compound  space group  system  functional  remark  result
CsTlCl3  Pm-3m  -  DFT (PBEsol)  -  DOS within ~0.2 eV of EF 0.199 states/eV per atom
rhombohedral Cs4CdAs2  R-3m  -  DFT (PBEsol)  -  atomic volume 46.1 Å³/atom
tetragonal VNbO5  P4/nmm  -0.75% uniaxial deformation along [100]  PET-OMAD-S+D3(BJ) (machine-learned potential)  -  atomic volume 12.8 Å³/atom
orthorhombic Co3Se2  Cmcm  -  PET-OMat-S (machine-learned potential)  -  frequency of the lowest Γ-point optical mode (negative values denote imaginary frequencies) 65.71 cm-1
orthorhombic HfTiMo2Si4  Pmm2  -  AM05  -  DOS within ~0.2 eV of EF 0.459 states/eV per atom
monoclinic HfNi3Si4  Pm  (010) biaxial strain, ε = -4.5%  r²SCAN-L  -  atomic volume 13.2 Å³/atom
monoclinic SrTaBr7  P2_1/m  -  DFT-LDA  doubtful  me* 2.70 mₑ
PdNi6Ge4  P3m1  -  r²SCAN-L  -  DOS within ~0.4 eV of EF 0.571 states/eV per atom